ScRuRhIn [F-43m] was studied in r2SCAN meta-GGA, where its interband ε2 (3 eV) equals 16 and its interband ε2 (5 eV) equals 8.1. rhombohedral Pt₂Te₃ [R3̄c, No. 167] was studied in r2SCAN+rVV10, where its colour CIELAB (L*) equals 78, its colour CIELAB (a*) equals -5, its colour CIELAB (b*) equals 1 and its colour CIELAB (C*) equals 5. SrAgAuSn2 [I-4m2] was studied in r2SCAN meta-GGA, where its absorption of a small sphere in water (400 to 700 nm) equals 15 μm²/μm³ and its absorption of a small sphere in water (700 to 1350 nm) equals 10 μm²/μm³. hexagonal Al₃PdMg₃Si₂ [P6̄2m, No. 189] was studied in r2SCAN meta-GGA, where its colour CIELAB (L*) equals 80, its colour CIELAB (a*) equals 8, its colour CIELAB (b*) equals 0.00 and its colour CIELAB (C*) equals 8.